Computed values

crystal; space group; case; functional; remark; result
I2PdSe(010) surface; #2; 19.0 Å thick film; PBEsol; -; calculated band gap 0.0 eV
AgK2Sb; #63; -; r2SCAN0; -; "calculated widest gap near the Fermi level 2.507 eV; calculated gap between filled and empty levels 2.507 eV"
CoHfSi; #129; substitutional Ni impurity at the Co site, substituted fraction x = 1/8; PBEsol; -; density of states within about 0.4 eV of the Fermi level 0.667 states/eV per atom
MnMo2V6(001) surface; #12; 6.3 Å thick film; HSE06; -; work function 3.5 eV
In2S2Se; -; neutral S vacancy in a sheet, 35 atoms per supercell, pure elements as reference; r2SCAN+SOC; doubtful: it includes the strain energy of another functional's geometry; formation energy 2.1 eV
ordered PbSnSe0.5Te0.75S0.75; #12; -; r2SCAN+rVV10; -; calculated band gap 0.0 eV
Ag5Sn; C2/m; (100) surface, 9.5 Å film; mBEEF; doubtful; density of states within about 0.2 eV of the Fermi level 0.345 states/eV per atom
ordered Hf2Fe2IrRhAl1.5In0.5; #42; -; rev-vdW-DF2; -; density of states within about 0.4 eV of the Fermi level 0.303 states/eV per atom
MoReS4; -; freestanding sheet; r2SCAN+SOC; -; electron affinity 4.5 eV
YbZn11; #141; substitutional In impurity at the Zn site (site 1 of 3), substituted fraction x = 1/22; r2SCAN; -; substitution energy 0.3 eV
MgO2Sn; #39; neutral O interstitial, supercell of 32 atoms; RS-DDH; -; calculated gap between filled and empty levels 1.037 eV
As2CaCu2; #129; -; r2SCAN-L; -; density of states within about 0.2 eV of the Fermi level 0.293 states/eV per atom